First-principles data

Within r2SCAN meta-GGA, Fe10LuSi2 (No. 71) is found to have a shear modulus G of 86 GPa and a Young's modulus of elasticity of 214 GPa.